DFT results

rev-vdW-DF2 predicts that dissociation of adsorbed HCl into Cl* and H* on Mo(110) at a Cl precoverage of 8.9 nm⁻² (1.12 nm² surface supercell) (remark: this method missed its lab check on clean surfaces' barriers; the layer rearranges into a higher form than its reference, and a lower one may exist; the barrier may be too high, as the path starts above the reactants' lowest state) has a reverse barrier referenced to the products adsorbed separately of 1.39 eV.

ωB97M-V/SMD//B3LYP-D4 predicts that the aqueous cleavage of the Si-H bond of Si(OSiH3)3-H (a cluster model of silicon's native oxide) by HF2⁻ with NH4⁺ (3 additional explicit water molecules, 1 M preassociated etchant, associative pathway) (remark: this method missed its lab check) has a relative electronic energy of the pre-reactive complex (separated reactants set to zero) of -27.5 kJ mol⁻¹, an electronic energy change from the separated reactants to the first transition state (forming the Si-F bond) of -22.3 kJ mol⁻¹, an electronic energy ΔE of the addition intermediate referenced to the free reactants of -38.9 kJ mol⁻¹, an electronic energy of the second transition state relative to the separated reactants (Si-F forms, Si-H breaks and H transfer) of 17.3 kJ/mol and an electronic energy of the post-reaction complex with respect to the separated reactants of -136.9 kJ mol⁻¹.

HSE06 hybrid DFT gives I on Se's site in GeAsSe in Pnna a dNN(I–Ge) at q = +1 of 2.62 Å, an off-centre displacement of the I atom at charge +1 of 0.12 Å, a dNN(I–Ge) at q = -1 of 2.54 Å and an off-centre displacement of the I atom at charge -1 of 0.21 Å.

rev-vdW-DF2 gives the Ru(C2H5)(CO)2 adsorbate on Ru(10-11) (remark: some starts fell apart, so it may be short-lived) a q_ads (Bader) of -0.79 e, a ΔΦ (after minus before adsorption) at one adsorbate per 0.93 nm² of -0.46 eV and an upper end of the adsorbate's harmonic vibrational spectrum of 3091 cm⁻¹.